Simulation summary

## cubic Cu7Zn [No. 225]
DFT (LDA) results
cell volume per atom: 11.2 Å3/atom

## triclinic CsB3S5 [No. 1]
DFT-HSE06 results
remark: doubtful
hole effective mass m_h* harmonically averaged over directions: 2.264 m_e

## trigonal Mo2Zr4C3 [No. 156]
SCAN results
remark: doubtful: it includes the strain energy of another functional's geometry
formation energy from the elements: -0.48 eV atom⁻¹

## monoclinic CrMn2S6 [No. 12]
mBEEF results
magnetic moment per atom: 0.91 μ_B/atom